Calculated properties

r2SCAN-D4//ωB97X-D3(BJ) predicts that the gas-phase protolysis MoH2(EtCp)2 + CH3OH → MoH(CH3O)(EtCp)2 + H2 (remark: the same calculation in ωB97M-V missed its lab check on transition metals' reaction enthalpies) has an enthalpy of reaction at 298 K of -8.6 kJ mol⁻¹.

HSE06 predicts that Ga on Hf's site next to Ga on Hf's site in HfZrO4 (Pc) (polar orthorhombic phase, Hf and Zr in alternate (001) planes, charge -1, spin 1/2, about C1 symmetry, nucleus: O with 1 Ga at 1.90 Å and 1 Zr at 2.19 Å, with the most spin) (remark: this charge is never the stable one) has an integrated p spin density inside the atomic PAW sphere of 0.591 electrons.